First-principles data

r2SCAN+rVV10 run on Bi2AsS2 [C2/m, #12] finished: volume = 25.7 Å³/atom
r2SCAN run on Ca3AlO [Pm-3m] finished: shear modulus = 32 GPa, Young's modulus = 80 GPa